Computed values

formula; symmetry; case; method; remark; result; lab value
Al4Ga2AsSb5; C2; neutral Al vacancy defect (Vac_{Al}) (next to 4 Sb), simulation box of 36 atoms; hybrid DFT (HSE06); -; "calculated maximum bandgap in the neighbourhood of the Fermi energy 0.776 eV; calculated gap between the highest occupied and lowest unoccupied levels 0.000 eV"; -
Mo7Nb; R-3m; neutral antisite Nb on the Mo sublattice (Nb_{Mo}) (site 1 of 3), simulation box of 32 atoms; HSEsol; -; D(E) averaged from about 0.4 eV below to about 0.4 eV above EF 0.397 states/eV per atom; -
In2AgAu7Sb2; I4/mmm; Sb-site Bi (Bi_{Sb}), substituted fraction x = 1/4; DFT (PBEsol); -; D(E) averaged from about 0.4 eV below to about 0.4 eV above EF 0.397 states/eV per atom; -
Rb3MgH5; I4/mcm; Bi substituting for Mg, 1 in 4; DFT (r2SCAN); -; "total spin moment ms of the cell 1 Bohr magnetons; highest spin magnetic moment among all atomic sites 0.257 Bohr magnetons"; -
GaTi2C; R-3m; -; DFT (r2SCAN); -; E_f -0.86 eV per atom; -
Ga5Mn; I4/mcm; Ga-site Ge (Ge_{Ga}) (9-fold site), substituted fraction x = 1/20; DFT (r2SCAN); doubtful; total spin moment ms of the cell 9.905 Bohr magnetons; -
In3CuLa; I4mm; (100) surface plane, 9.0-Å-thick slab; DFT (r2SCAN); -; E_surf 0.93 J/m^2; -
CuAuPd3; C2/c; (001) surface plane, 4.5-Å-thick slab; MS-PBEl; -; work function 5.09 eV; -
FeV3Nb2; P63/mmc; -; DFT (PBEsol); -; D(E) averaged from about 0.4 eV below to about 0.4 eV above EF 1.029 states/eV per atom; -
KBH4; P42/nmc; (001) surface, 13.0 Å film; hybrid DFT (HSE06); -; "film thickness measured between the outermost atomic centers 11.37 Å; minimum interatomic distance 1.224 Å"; -
AuCs5As2; R-3m; Au-site Zn (Zn_{Au}), substituted fraction x = 1/4; DFT (r2SCAN); -; "unit cell dimension a 6.273 Å; c 28.40 Å; average distance from the dopant site to its 2 nearest neighbors 2.323 Å; change in cell volume per atom 0.210 %"; -
OsThSi3; I4mm; (100) surface plane, 6.3-Å-thick slab; hybrid DFT (HSE06); -; D(E) averaged from about 0.2 eV below to about 0.2 eV above EF 0.247 states/eV per atom; -
Hf2Ge; I4/mcm; Ge-site Be (Be_{Ge}), substituted fraction x = 1/8; PET-OMAD-S (machine-learned potential); -; substitution energy E_sub 1.76 eV; -
AuZr3; P4/mmm; (110) surface plane, 6.8-Å-thick slab; hybrid DFT (HSE06); -; calculated Eg 0.00 eV; bulk AuZr3 (Pm-3n): band gap = 0 eV (a metal, no gap)
Rh2O3(II)-type indium(III) oxide; -; (010) surface plane, 5.5-Å-thick slab; DFT (PBEsol); -; EA 5.67 eV; In2O3 (Ia-3): electron affinity = 4.5 eV
Cr2CaSe4; P2/m; Se-site Br (Br_{Se}) (4-fold site), substituted fraction x = 1/16; PBEsol+DMFT; -; "largest paramagnetic-state d-shell local moment at long times 4.004 Bohr magnetons; largest equal-time local magnetic moment of any d shell 4.103 Bohr magnetons"; -
ZnIrLa; P31m; Zn-site Ga (Ga_{Zn}), substituted fraction x = 1/9; DFT (PBEsol); -; D(E) averaged from about 0.4 eV below to about 0.4 eV above EF 0.514 states/eV per atom; -
Ti4BaO6; P4/mmm; neutral O vacancy defect (Vac_{O}) (4-fold site), 33-atom host supercell, chemical potentials taken from the elemental phases; DFT (r2SCAN); -; defect formation enthalpy ΔHf 7.00 eV; -
PbMgF6; R-3; Pb-site Sn (Sn_{Pb}), substituted fraction x = 1/4; hybrid DFT (HSE06); doubtful: it includes the strain energy of another functional's geometry; substitution energy E_sub -3.35 eV; -
potassium manganese chloride; P21/m; (001) surface plane, 8.0-Å-thick slab; PBEsol+DMFT; not the ground state; "largest paramagnetic-state d-shell local moment at long times 4.862 Bohr magnetons; largest equal-time local magnetic moment of any d shell 4.876 Bohr magnetons"; -
L12 Co3V; -; vanadium-site Zr (Zr_{V}), substituted fraction x = 1/8; DFT (r2SCAN); -; D(E) averaged from about 0.4 eV below to about 0.4 eV above EF 0.865 states/eV per atom; -
rocksalt niobium monocarbide; -; C-site N (N_{C}), doped with 25% nitrogen; LAK; -; D(E) averaged from about 0.4 eV below to about 0.4 eV above EF 0.412 states/eV per atom; -
ZrTa2Pt2Se10; P3m1; neutral Pt vacancy (site 1 of 2), 45-atom cell, from the pure elements; PET-OMat-S (machine-learned potential); doubtful: it includes the strain energy of another functional's geometry; defect formation enthalpy ΔHf 3.01 eV; -
ZrPtSi; P63mc; (10-10) surface, 7.3 Å film; HSE12s; -; D(E) averaged from about 0.2 eV below to about 0.2 eV above EF 0.504 states/eV per atom; -
ordered Cd0.2Zn0.8S; Imm2; (100) surface plane, 3.8-Å-thick slab; DFT (PBEsol); -; EA 3.44 eV; -
Bi2CuPd9; P4/mmm; Bi-site Sb (Sb_{Bi}), substituted fraction x = 1/4; DFT (r2SCAN); -; "unit cell dimension a 4.032 Å; c 11.83 Å; average distance from the dopant site to its 12 nearest neighbors 2.843 Å; change in cell volume per atom -0.993 %"; -
Sn3ZrS5Te3; P3m1; S-site I (I_{S}) (site 1 of 5), substituted fraction x = 1/15; MS-PBEl; doubtful: it includes the strain energy of another functional's geometry; substitution energy E_sub 0.13 eV; -
MoV2B4; Immm; B-site C (C_{B}) (9-fold site), substituted fraction x = 1/20; hybrid DFT (HSE06); -; substitution energy E_sub 1.96 eV; -
A15 AuV3; -; -; PBEsol+DMFT; -; "largest paramagnetic-state d-shell local moment at long times 0.519 Bohr magnetons; largest equal-time local magnetic moment of any d shell 1.992 Bohr magnetons"; -
Ca3Pd4Sn2; C2/m; -; SevenNet-l3i5 (machine-learned potential); without LO-TO splitting; top zone-centre optical mode 195 cm-1; -
Pd3Pt3Ge2Si; P-6; Si-site Ga (Ga_{Si}), doped with 25% gallium; DFT (LDA); -; D(E) averaged from about 0.4 eV below to about 0.4 eV above EF 0.264 states/eV per atom; -
NiCo2VSi5; P3m1; -; DFT (PBEsol); -; D(E) averaged from about 0.4 eV below to about 0.4 eV above EF 0.312 states/eV per atom; -